monoclinic Cs2NbBr2I4 (110) (C2/m), film thickness 13.6 Å | PBEsol | average DOS within approximately ±0.2 eV of the Fermi level: 1.077 states/eV per atom
In3Ga2Te5 (C2/m) | LDA | average DOS within approximately ±0.2 eV of the Fermi level: 0.402 states/eV per atom
MgY4Zn2Al (R-3m), (10-10) surface, 7.3 Å film | HSE06 | average DOS within approximately ±0.2 eV of the Fermi level: 0.786 states/eV per atom
rhombohedral PtAg3 (11-20) (R-3m), film thickness 4.2 Å | r2SCAN+SOC | average DOS within approximately ±0.2 eV of the Fermi level: 0.528 states/eV per atom
tetragonal PtCu4 (I4/mmm) | r2SCAN+SOC | average DOS within approximately ±0.2 eV of the Fermi level: 0.330 states/eV per atom
WMo2Cr (P4mm), (110) surface, 8.7 Å film | LDA | average DOS within approximately ±0.2 eV of the Fermi level: 0.947 states/eV per atom
LiVF4 (Cmmm), (010) surface, 10.0 Å film | WC | average DOS within approximately ±0.2 eV of the Fermi level: 0.668 states/eV per atom | DOS spin polarization near E_F: 100 % | maximum spin magnetic moment on a single atom: 1.905 μ_B
tetragonal ordered Hf2Sn0.5Ge0.5 (101) (P4/mcc), film thickness 8.4 Å | r²SCAN | average DOS within approximately ±0.2 eV of the Fermi level: 0.648 states/eV per atom
hexagonal Ni5Si (P-62m) | PBEsol | average DOS within approximately ±0.2 eV of the Fermi level: 1.251 states/eV per atom | arithmetic mean of the Voigt and Reuss shear moduli: 78.56 GPa | polycrystalline Young's modulus (Hill): 212.5 GPa | elastic tensor component C11: 360.5 GPa | elastic tensor component C12: 203.2 GPa | elastic tensor component C13: 155.3 GPa
rhombohedral Ta4C2N (R-3m) | BEEF-vdW | average DOS within approximately ±0.2 eV of the Fermi level: 0.309 states/eV per atom
tetragonal Ba4MgIn (P4/mmm) | r²SCAN (remark: doubtful) | average DOS within approximately ±0.2 eV of the Fermi level: 0.763 states/eV per atom
trigonal InSnBi (11-20) (P3m1), film thickness 6.8 Å | HSE12s (remark: doubtful) | average DOS within approximately ±0.2 eV of the Fermi level: 0.274 states/eV per atom